Calculated properties

Task: estimate the r2SCAN+rVV10 result for Ag2AsTeS4 [No. 1].
Answer: ħω_p (intraband, unscreened) 2.17 eV, smallest principal Drude plasma energy ħω_p 0.60 eV, lowest plasmon frequency 17.33 eV, interband absorption onset energy 0.53 eV, opaque-surface solar absorptance α_sol 73 % and T_vis of a 10 nm film 61 %